DFT results

ordered Sn0.5Ge0.5WO5 in Pm, monoclinic
functional: SevenNet-0 (machine-learned potential)
remark: doubtful: the cell and its end members may not have kept one structure
energy of mixing from SnWO5 and GeWO5 in the Pmc21 structure: 29.98 meV/atom